Ag4In3SnSb4 in Pm was studied in DFT-r2SCAN, where its AgInSb–AgSnSb mixing energy (Ima2 endmembers as reference) equals -4.363 meV per atom.